When amorphous Ge49Sb18Se33 is calculated with DFT (r2SCAN) (remark: a learned potential made the glass), the static dielectric constant is 25.8.